Computed values

According to rVV10, Ga3 O6 Ti1 (R3, No. 146) (remark: doubtful: it includes the strain energy of another functional's geometry) has a ΔEf of -2.17 eV per atom. At the PET-OMat-S (machine-learned potential) level, a neutral Zn vacancy in LaPdCuZn (R3m) (32-atom cell, from the pure elements) shows a defect formation enthalpy ΔHf of 1.48 eV. According to HSE06, C incorporated on the N sublattice in Fe3 N1 Pt1 (R-3m, No. 166) (1-in-7 replacement) has a M_tot per cell of 65.36 μB and a maximum local spin moment of 3.171 μB. According to HSE06, a neutral Hf vacancy (site 3 of 4) in C3 Hf4 N3 Zr2 (Pmm2, No. 25) (24-atom simulation cell, with respect to the elemental phases) (remark: doubtful: it includes the strain energy of another functional's geometry) has a defect formation enthalpy ΔHf of 6.61 eV. According to HSE06, Ba2 Bi3 O2 Sr4 (I4/mmm, No. 139) has a density of states N(E) averaged over approximately EF ± 0.4 eV of 0.485 states/eV per atom. At the HSE06+D3(BJ) level, Nb incorporated on the Ta sublattice (site 2 of 2) in 6R-tantalum disulfide (1-in-8 replacement) shows a density of states N(E) averaged over approximately EF ± 0.4 eV of 0.406 states/eV per atom. According to r²SCAN+SOC, the (10-10) surface of Cu7 Ni2 (P-31m, No. 162) (film thickness 3.7 Å) has a surface energy per unit area of 2.00 J/m². At the MS0 level, Zn incorporated on the Al sublattice in Al2 Ca1 Se4 (Cccm, No. 66) (1-in-12 replacement) (remark: doubtful: it includes the strain energy of another functional's geometry) shows an energy of substitution of 2.45 eV.